Computed values

According to LAK, Zr$_{2}$Ni$_{2}$Ge$_{3}$Si [Pm] (+5.4% shear strain between [100] and [010]) has an electronic density of states near the Fermi level (within about 0.2 eV) of 0.292 states/eV per atom.